Computed values

When CsTlMo2O8 (space group P-3m1) is calculated with DFT-r2SCAN, the electrons per atom (filled shells, Cs 5p) is 6.0, the band centre from the valence band top (filled shells, Cs 5p) is -5.25 eV, the electrons per atom (filled shells, Tl 6s) is 0.7, the band centre from the valence band top (filled shells, Tl 6s) is -5.61 eV, the electrons per atom (filled shells, Tl 6p) is 0.6 and the band centre from the valence band top (filled shells, Tl 6p) is -3.38 eV. We ran DFT-r2SCAN on Cs5RbF6 (space group C2/m) and found that its electrons per atom (filled shells, Cs 5p) is 5.9, its band centre from the valence band top (filled shells, Cs 5p) is -5.40 eV, its electrons per atom (filled shells, Rb 4p) is 6.0, its band centre from the valence band top (filled shells, Rb 4p) is -7.77 eV, its electrons per atom (filled shells, F 2p) is 5.9 and its band centre from the valence band top (filled shells, F 2p) is -0.49 eV. We ran DFT-r2SCAN on VFe3 (space group Fm-3m) and found that its electrons per atom (filled shells, V 3d) is 3.9, its band centre from the Fermi level (filled shells, V 3d) is -2.54 eV, its electrons per atom (filled shells, Fe 3d) is 6.8 and its band centre from the Fermi level (filled shells, Fe 3d) is -2.72 eV. When Y2Ag (space group Pnma) is calculated with DFT-r2SCAN, the electrons per atom (filled shells, Y 4d) is 2.1, the band centre from the Fermi level (filled shells, Y 4d) is -1.22 eV, the electrons per atom (filled shells, Ag 4d) is 9.7 and the band centre from the Fermi level (filled shells, Ag 4d) is -5.23 eV. When Sr2IrPtN (space group P4/mmm) is calculated with DFT-r2SCAN, the electrons per atom (filled shells, Ir 5d) is 7.7, the band centre from the Fermi level (filled shells, Ir 5d) is -2.63 eV, the electrons per atom (filled shells, Pt 5d) is 9.6, the band centre from the Fermi level (filled shells, Pt 5d) is -1.60 eV, the electrons per atom (filled shells, N 2p) is 4.2 and the band centre from the Fermi level (filled shells, N 2p) is -4.96 eV. When CaYNiO4 (space group I4mm) is calculated with r²SCAN+U, the electrons per atom (filled shells, Y 4d) is 1.2, the band centre from the Fermi level (filled shells, Y 4d) is -3.38 eV, the electrons per atom (filled shells, Ni 3d) is 8.0, the band centre from the Fermi level (filled shells, Ni 3d) is -3.99 eV, the electrons per atom (filled shells, O 2p) is 5.1 and the band centre from the Fermi level (filled shells, O 2p) is -3.13 eV. We ran DFT-r2SCAN on Mg5Rh4In (space group P4/mmm) and found that its electrons per atom (filled shells, Rh 4d) is 8.9, its band centre from the Fermi level (filled shells, Rh 4d) is -1.80 eV, its electrons per atom (filled shells, In 5s) is 1.4, its band centre from the Fermi level (filled shells, In 5s) is -5.54 eV, its electrons per atom (filled shells, In 5p) is 2.7 and its band centre from the Fermi level (filled shells, In 5p) is -3.09 eV. We ran DFT-r2SCAN on Sc4SbP2 (space group Cmcm) and found that its electrons per atom (filled shells, Sc 3d) is 1.9, its band centre from the Fermi level (filled shells, Sc 3d) is -2.26 eV, its electrons per atom (filled shells, Sb 5s) is 1.6, its band centre from the Fermi level (filled shells, Sb 5s) is -9.76 eV, its electrons per atom (filled shells, Sb 5p) is 4.1 and its band centre from the Fermi level (filled shells, Sb 5p) is -2.95 eV. When AlAsO3 (space group R-3) is calculated with r²SCAN+rVV10, the electrons per atom (filled shells, O 2p) is 5.1 and the band centre from the valence band top (filled shells, O 2p) is -3.64 eV. We ran DFT-r2SCAN on Sc6Co2In (space group Immm) and found that its electrons per atom (filled shells, In 5p) is 3.0 and its band centre from the Fermi level (filled shells, In 5p) is -1.87 eV. We ran r²SCAN+rVV10 on BaSrSnSe4 (space group Ama2) and found that its electrons per atom (filled shells, Ba 5p) is 6.0, its band centre from the valence band top (filled shells, Ba 5p) is -11.94 eV, its electrons per atom (filled shells, Sn 5s) is 1.2, its band centre from the valence band top (filled shells, Sn 5s) is -7.49 eV, its electrons per atom (filled shells, Sn 5p) is 2.1 and its electrons per atom (filled shells, Se 4p) is 5.0. We ran DFT-r2SCAN on UPd2Si2 (space group I4/mmm) and found that its electrons per atom (filled shells, Si 3p) is 2.8 and its band centre from the Fermi level (filled shells, Si 3p) is -3.51 eV. When MgAg7In2Sn2 (space group I4/mmm) is calculated with DFT-r2SCAN, the electrons per atom (filled shells, Sn 5s) is 1.6, the band centre from the Fermi level (filled shells, Sn 5s) is -6.86 eV, the electrons per atom (filled shells, Sn 5p) is 2.6 and the band centre from the Fermi level (filled shells, Sn 5p) is -3.01 eV. When K3ErSb2O6 (space group P-3m1) is calculated with DFT-r2SCAN, the electrons per atom (filled shells, K 3p) is 6.0, the band centre from the valence band top (filled shells, K 3p) is -12.39 eV, the electrons per atom (filled shells, Er 5d) is 1.3, the band centre from the valence band top (filled shells, Er 5d) is -2.70 eV, the electrons per atom (filled shells, Sb 5s) is 1.3 and the band centre from the valence band top (filled shells, Sb 5s) is -6.38 eV. When Na2LiZnBr5 (space group Cmc21) is calculated with r²SCAN+rVV10, the electrons per atom (filled shells, Zn 3d) is 10, the band centre from the valence band top (filled shells, Zn 3d) is -5.75 eV, the electrons per atom (filled shells, Br 4p) is 5.7 and the band centre from the valence band top (filled shells, Br 4p) is -1.38 eV. We ran r²SCAN+rVV10 on trigonal Ge4Sb2Te7 and found that its electrons per atom (filled shells, Ge 4s) is 1.9, its band centre from the valence band top (filled shells, Ge 4s) is -7.61 eV, its electrons per atom (filled shells, Ge 4p) is 2.2, its electrons per atom (filled shells, Sb 5s) is 1.9, its band centre from the valence band top (filled shells, Sb 5s) is -9.30 eV and its electrons per atom (filled shells, Sb 5p) is 2.8. We ran DFT-r2SCAN on Cs3In5Ga4 (space group I-4m2) and found that its electrons per atom (filled shells, Cs 5p) is 5.9, its band centre from the valence band top (filled shells, Cs 5p) is -10.05 eV, its electrons per atom (filled shells, In 5s) is 1.1, its band centre from the valence band top (filled shells, In 5s) is -5.46 eV, its electrons per atom (filled shells, In 5p) is 2.1 and its band centre from the valence band top (filled shells, In 5p) is -2.70 eV. We ran DFT-r2SCAN on Zr2Be2Cd (space group Cmmm) and found that its electrons per atom (filled shells, Zr 4d) is 3.0, its band centre from the Fermi level (filled shells, Zr 4d) is -1.32 eV, its electrons per atom (filled shells, Cd 4d) is 9.9 and its band centre from the Fermi level (filled shells, Cd 4d) is -8.65 eV. We ran DFT-r2SCAN on Ba3Rh7Si2 (space group R-3m) and found that its electrons per atom (filled shells, Ba 5p) is 5.9, its band centre from the Fermi level (filled shells, Ba 5p) is -13.19 eV, its electrons per atom (filled shells, Rh 4d) is 8.6, its band centre from the Fermi level (filled shells, Rh 4d) is -2.16 eV, its electrons per atom (filled shells, Si 3p) is 2.6 and its band centre from the Fermi level (filled shells, Si 3p) is -4.17 eV. When Sr2Ag3AuSn4 (space group P-4m2) is calculated with DFT-r2SCAN, the electrons per atom (filled shells, Sn 5p) is 3.2 and the band centre from the Fermi level (filled shells, Sn 5p) is -2.59 eV. When LaPd2Si3 (space group I4/mmm) is calculated with DFT-r2SCAN, the electrons per atom (filled shells, La 5d) is 2.3, the band centre from the Fermi level (filled shells, La 5d) is -2.64 eV, the electrons per atom (filled shells, La 4f) is 0.2, the band centre from the Fermi level (filled shells, La 4f) is -2.15 eV, the electrons per atom (filled shells, Pd 4d) is 9.2 and the band centre from the Fermi level (filled shells, Pd 4d) is -4.06 eV. We ran r²SCAN+rVV10 on C17H12F4O (space group P-1) and found that its electrons per atom (filled shells, F 2p) is 5.2 and its band centre from the valence band top (filled shells, F 2p) is -6.77 eV. We ran r²SCAN+rVV10 on Pb6MoO6(BO3)2 (space group Cmcm) and found that its electrons per atom (filled shells, Pb 6s) is 1.8, its band centre from the valence band top (filled shells, Pb 6s) is -5.90 eV, its electrons per atom (filled shells, Pb 6p) is 1.0, its band centre from the valence band top (filled shells, Pb 6p) is -3.38 eV, its electrons per atom (filled shells, Mo 4d) is 3.5 and its band centre from the valence band top (filled shells, Mo 4d) is -4.94 eV. We ran r²SCAN+U on YMnF5 (space group C2/c) and found that its electrons per atom (filled shells, Y 4d) is 0.9, its band centre from the valence band top (filled shells, Y 4d) is -4.96 eV, its electrons per atom (filled shells, Mn 3d) is 5.1, its band centre from the valence band top (filled shells, Mn 3d) is -1.78 eV, its electrons per atom (filled shells, F 2p) is 5.6 and its band centre from the valence band top (filled shells, F 2p) is -4.38 eV. When Mg2Hg2SF6 (space group Fd-3m) is calculated with DFT-r2SCAN, the electrons per atom (filled shells, Hg 5d) is 9.9, the band centre from the valence band top (filled shells, Hg 5d) is -4.89 eV, the electrons per atom (filled shells, S 3p) is 4.8, the band centre from the valence band top (filled shells, S 3p) is -3.16 eV, the electrons per atom (filled shells, F 2p) is 5.8 and the band centre from the valence band top (filled shells, F 2p) is -1.69 eV. When Ba2SnOF6 (space group Cc) is calculated with DFT-r2SCAN, the electrons per atom (filled shells, O 2p) is 5.1, the band centre from the valence band top (filled shells, O 2p) is -1.08 eV, the electrons per atom (filled shells, F 2p) is 5.7 and the band centre from the valence band top (filled shells, F 2p) is -2.14 eV. We ran DFT-r2SCAN on Mo3MnB4 (space group Pmm2) and found that its electrons per atom (filled shells, Mo 4d) is 5.2, its band centre from the Fermi level (filled shells, Mo 4d) is -3.76 eV, its electrons per atom (filled shells, Mn 3d) is 5.7, its band centre from the Fermi level (filled shells, Mn 3d) is -2.93 eV, its electrons per atom (filled shells, B 2p) is 2.5 and its band centre from the Fermi level (filled shells, B 2p) is -5.34 eV. When Na3SbF6 (space group P21/c) is calculated with DFT-r2SCAN, the electrons per atom (filled shells, Sb 5s) is 1.8, the band centre from the valence band top (filled shells, Sb 5s) is -5.61 eV, the electrons per atom (filled shells, Sb 5p) is 1.0, the band centre from the valence band top (filled shells, Sb 5p) is -5.27 eV, the electrons per atom (filled shells, F 2p) is 5.7 and the band centre from the valence band top (filled shells, F 2p) is -3.81 eV. We ran DFT-r2SCAN on BiSc2MoO8 (space group Cmmm) and found that its electrons per atom (filled shells, Bi 6s) is 1.4, its band centre from the Fermi level (filled shells, Bi 6s) is -8.80 eV, its electrons per atom (filled shells, Bi 6p) is 1.1, its band centre from the Fermi level (filled shells, Bi 6p) is -5.07 eV, its electrons per atom (filled shells, Sc 3d) is 1.1 and its band centre from the Fermi level (filled shells, Sc 3d) is -3.66 eV. We ran DFT-r2SCAN on AgBi2RuO8 (space group Cmmm) and found that its electrons per atom (filled shells, Ag 4d) is 9.3, its band centre from the Fermi level (filled shells, Ag 4d) is -3.35 eV, its electrons per atom (filled shells, Bi 6s) is 1.3, its band centre from the Fermi level (filled shells, Bi 6s) is -9.42 eV, its electrons per atom (filled shells, Bi 6p) is 1.1 and its band centre from the Fermi level (filled shells, Bi 6p) is -5.09 eV. When Ta4SiC2As (space group P-6m2) is calculated with DFT-r2SCAN, the electrons per atom (filled shells, Ta 5d) is 4.0, the band centre from the Fermi level (filled shells, Ta 5d) is -4.00 eV, the electrons per atom (filled shells, Si 3p) is 2.9, the band centre from the Fermi level (filled shells, Si 3p) is -3.43 eV, the electrons per atom (filled shells, C 2p) is 3.3 and the band centre from the Fermi level (filled shells, C 2p) is -5.26 eV. We ran r²SCAN+rVV10 on C10H10S8 (space group P-1) and found that its electrons per atom (filled shells, C 2p) is 3.1, its electrons per atom (filled shells, H 1s) is 0.6, its band centre from the valence band top (filled shells, H 1s) is -6.68 eV, its electrons per atom (filled shells, S 3p) is 4.0 and its band centre from the valence band top (filled shells, S 3p) is -4.71 eV.